Calculated properties

Ta7Ni6 in R-3m, W(Ta) defect (15-fold site), 1 in 28
functional: DFT (r2SCAN)
substitution energy E_sub: 0.53 eV

Li2Ta2Se3S in P3m1, P substituting for Se (site 3 of 3), 1 in 12
functional: DFT (LDA)
remark: doubtful: it includes the strain energy of another functional's geometry
substitution energy E_sub: 0.74 eV

PtAu2Sn3 in R-3c, Ga substituting for Sn, 1 in 12
functional: r2SCAN+SOC
remark: doubtful: it includes the strain energy of another functional's geometry
substitution energy E_sub: -0.04 eV

HgZnSe2 in I-42d, Ag substituting for Zn, 1 in 8
functional: hybrid DFT (HSE06)
remark: doubtful: it includes the strain energy of another functional's geometry
substitution energy E_sub: 2.26 eV

Mg2Pt in I4/mcm, Tl(Mg) defect, 1 in 16
functional: hybrid DFT (HSE06)
substitution energy E_sub: 0.89 eV

Ti2GaN in P63/mmc, Nb substituting for Ti, 1 in 16
functional: SG4
remark: doubtful: it includes the strain energy of another functional's geometry
substitution energy E_sub: 0.90 eV

Hf4FePt in P4/mcc, Ni(Fe) defect, 1 in 4
functional: DFT (r2SCAN)
substitution energy E_sub: -0.82 eV

LiZnBO3 in P-1, Ga(B) defect (site 2 of 2), 1 in 8
functional: DFT (PBEsol)
remark: doubtful: the cell isn't fully relaxed
substitution energy E_sub: 2.75 eV